Task: estimate the HSE06 result for a pair made of a Si vacancy and P at the Si position in zinc-blende SiGe (an ordered alloy, charge 0, spin 1/2, about C1 symmetry, nucleus: P with 4 Ge at 2.38 to 2.44 Å, part of the defect, 4.58 Å from the atom with the most spin) (remark: the ground state is unsure; the isotropic part lacks core polarization).
Answer: principal ³¹P hyperfine value (smallest in size) 3.35 MHz, principal ³¹P hyperfine value (middle in size) 4.83 MHz and principal ³¹P hyperfine value (largest in size) 6.73 MHz

Task: estimate the HSE06 result for a P vacancy in zinc-blende GaP (charge -2, spin 1/2, about C2 symmetry, nucleus: P with 4 Ga at 2.34 to 2.39 Å, 4.49 Å from the atom with the most spin, mean of 2 alike) (remark: this charge is never the stable one; the isotropic part lacks core polarization).
Answer: principal ³¹P hyperfine value (smallest in size) 58.4 MHz, principal ³¹P hyperfine value (middle in size) 59.6 MHz and principal ³¹P hyperfine value (largest in size) 82.3 MHz